Computed values

crystal	space group	method	formation energy per atom [eV per atom]	experiment
LiAlSiO4	Imma, orthorhombic	DFT-r2SCAN	-2.94	LiAlSiO4 (β-eucryptite): formation enthalpy -2060 kJ/mol, or -3.0494 eV/atom (single crystal, 298 K)
Sr2Ru2Al	Cmce, orthorhombic	DFT-r2SCAN	-0.05	-
SmOCl	P4/nmm, tetragonal	DFT-r2SCAN	-3.42	formation enthalpy -1000.4 kJ/mol (tetragonal, 298 K)
SrNi2	Fd-3m, cubic	DFT-r2SCAN	0.10	-
ScZrBBr2	R3m, rhombohedral	rev-vdW-DF2	-1.19	-
PbEuTe2	P4/mmm	r²SCAN+rVV10	-1.23	-
BaZnBiSb	I4/mmm, tetragonal	r²SCAN+rVV10	-0.72	-
KNa2CuO2	I4/mmm, tetragonal	r²SCAN+rVV10	-1.25	-
ZnMoO4	P2/c, monoclinic	DFT-r2SCAN	-1.98	ZnMoO4 (P-1): formation enthalpy -1139.7 kJ/mol, or -1.9687 eV/atom
NiInGe	R-3m, rhombohedral	DFT-r2SCAN	-0.15	-
ScHfF7	P42nm, tetragonal	DFT-r2SCAN	-4.13	-
Ba13Pd2Pt5	C2/m, monoclinic	r²SCAN+rVV10	-0.61	-
TlBiO2	C2/c, monoclinic	DFT-r2SCAN	-1.05	-
BaSb2	Cmcm, orthorhombic	DFT-PBE	-0.69	-
WB4	P63/mmc, hexagonal	DFT-r2SCAN	-0.24	-
AlOF	Pmmn, orthorhombic	r²SCAN+rVV10	-3.54	-